First-principles data

formula; case; theory; result
one titanium atom substituting for nickel in the uppermost plane of the nickel-terminated (100) face of delta-Ni2Si; c > a > b cell setting; rev-vdW-DF2; "height of Ti above the clean surface's top atoms 0.25 Å; displacement of Ti from the lattice site 0.27 Å; distance from Ti to the nearest Si 2.50 Å; distance from Ti to the nearest Ni 2.54 Å; Bader charge of Ti 1.16 e; largest displacement of a host atom 0.28 Å"
Ti in place of one Co atom 1.9 Å below the ferromagnetic Co(0001) surface; -; rev-vdW-DF2; "height of Ti above the clean surface's top atoms -1.90 Å; displacement of Ti from the lattice site 0.04 Å; distance from Ti to the nearest Co 2.46 Å; Bader charge of Ti 1.19 e; change in the slab's magnetic moment -4.6 μB; largest displacement of a host atom 0.09 Å"